With DFT-HSE06, we obtain for Zr<sub>2</sub>Sn (space group I4/mcm) an elastic tensor component C<sub>33</sub> of 229.3 GPa, an elastic tensor component C<sub>44</sub> of 90.31 GPa, a ν<sub>H</sub> of 0.234, a polycrystalline longitudinal sound velocity of 5.365 km/s, a transverse acoustic velocity v<sub>T</sub> in polycrystalline form of 3.163 km/s and an elastic Debye temperature θ<sub>D</sub> of 368.6 K.

Calculations on Al<sub>4</sub>NAs<sub>2</sub>Bi (space group I-4) with DFT-PBEsol yield an elastic tensor component C<sub>33</sub> of 105.8 GPa, an elastic tensor component C<sub>44</sub> of 51.00 GPa, a ν<sub>H</sub> of 0.296, a polycrystalline longitudinal sound velocity of 5.172 km/s, a transverse acoustic velocity v<sub>T</sub> in polycrystalline form of 2.786 km/s and an elastic Debye temperature θ<sub>D</sub> of 338.1 K.

Calculations on Ti2TaAl5 (space group I4/mmm) with DFT-r2SCAN yield an elastic tensor component C<sub>33</sub> of 218.9 GPa, an elastic tensor component C<sub>44</sub> of 114.5 GPa, a ν<sub>H</sub> of 0.235, a polycrystalline longitudinal sound velocity of 6.712 km/s, a transverse acoustic velocity v<sub>T</sub> in polycrystalline form of 3.952 km/s and an elastic Debye temperature θ<sub>D</sub> of 519.5 K.

Calculations on RbKMg2Sb2 (space group P4mm) with DFT-PBEsol yield an elastic tensor component C<sub>33</sub> of 34.04 GPa, an elastic tensor component C<sub>44</sub> of 10.29 GPa, a ν<sub>H</sub> of 0.247, a polycrystalline longitudinal sound velocity of 3.456 km/s, a transverse acoustic velocity v<sub>T</sub> in polycrystalline form of 2.004 km/s and an elastic Debye temperature θ<sub>D</sub> of 208.4 K.

With DFT-PBEsol, we obtain for CaYB4 (space group P6/mmm) an elastic tensor component C<sub>33</sub> of 304.8 GPa, an elastic tensor component C<sub>44</sub> of 119.0 GPa, a direction-averaged ω<sub>p</sub> of 3.797 eV, a ħω_p,ab of 4.486 eV, a ħω_p,c of 1.734 eV and an orientation-averaged ρλ product of 18.36 10⁻¹⁶ Ω m².

With DFT-PBEsol, we obtain for AgCuZnPbTe<sub>4</sub> (space group I-4) an elastic tensor component C<sub>33</sub> of 57.62 GPa, an elastic tensor component C<sub>44</sub> of 20.24 GPa, a ν<sub>H</sub> of 0.363, a polycrystalline longitudinal sound velocity of 3.192 km/s, a transverse acoustic velocity v<sub>T</sub> in polycrystalline form of 1.482 km/s and an elastic Debye temperature θ<sub>D</sub> of 159.4 K.

With DFT-PBEsol, we obtain for HfTaAu (space group P4/nmm) an elastic tensor component C<sub>33</sub> of 261.5 GPa, an elastic tensor component C<sub>44</sub> of 82.39 GPa, a direction-averaged ω<sub>p</sub> of 4.520 eV, a ħω_p,ab of 4.984 eV, a ħω_p,c of 3.408 eV and an orientation-averaged ρλ product of 10.56 10⁻¹⁶ Ω m².

Calculations on Sr<sub>2</sub>Zn<sub>3</sub> (space group P-3m1) with DFT-PBEsol yield an elastic tensor component C<sub>33</sub> of 43.56 GPa, an elastic tensor component C<sub>44</sub> of 6.86 GPa, a direction-averaged ω<sub>p</sub> of 4.449 eV, a ħω_p,ab of 4.941 eV, an orientation-averaged ρλ product of 15.23 10⁻¹⁶ Ω m² and a ρλ perpendicular to the c-axis of 12.78 10⁻¹⁶ Ω m².

With DFT-PBEsol, we obtain for HfTi<sub>2</sub>Hg<sub>3</sub> (space group P4/mmm) an elastic tensor component C<sub>33</sub> of 139.4 GPa, an elastic tensor component C<sub>44</sub> of 83.04 GPa, a ν<sub>H</sub> of 0.363, a polycrystalline longitudinal sound velocity of 3.710 km/s, a transverse acoustic velocity v<sub>T</sub> in polycrystalline form of 1.721 km/s and an elastic Debye temperature θ<sub>D</sub> of 217.1 K.

With DFT-PBEsol, we obtain for HfPdCuGe<sub>2</sub> (space group I-4m2) an elastic tensor component C<sub>33</sub> of 232.4 GPa, an elastic tensor component C<sub>44</sub> of 52.19 GPa and a ν<sub>H</sub> of 0.378.

Calculations on LaAu<sub>4</sub>In<sub>2</sub> (space group I4/mmm) with DFT-PBEsol yield an elastic tensor component C<sub>33</sub> of 168.8 GPa, an elastic tensor component C<sub>44</sub> of 22.29 GPa, a ν<sub>H</sub> of 0.365, a polycrystalline longitudinal sound velocity of 3.386 km/s, a transverse acoustic velocity v<sub>T</sub> in polycrystalline form of 1.560 km/s and an elastic Debye temperature θ<sub>D</sub> of 191.0 K.

Calculations on Hf<sub>2</sub>InN (space group P6<sub>3</sub>/mmc) with DFT-PBEsol yield an elastic tensor component C<sub>33</sub> of 255.7 GPa, an elastic tensor component C<sub>44</sub> of 103.0 GPa, a ν<sub>H</sub> of 0.245, a polycrystalline longitudinal sound velocity of 4.827 km/s, a transverse acoustic velocity v<sub>T</sub> in polycrystalline form of 2.805 km/s and an elastic Debye temperature θ<sub>D</sub> of 364.7 K.

With HISS, we obtain for CsNa<sub>2</sub>ScCl<sub>6</sub> (space group R3) an elastic tensor component C<sub>33</sub> of 27.97 GPa, an elastic tensor component C<sub>44</sub> of 6.21 GPa, a ν<sub>H</sub> of 0.313, a polycrystalline longitudinal sound velocity of 3.087 km/s, a transverse acoustic velocity v<sub>T</sub> in polycrystalline form of 1.611 km/s and an elastic Debye temperature θ<sub>D</sub> of 175.2 K.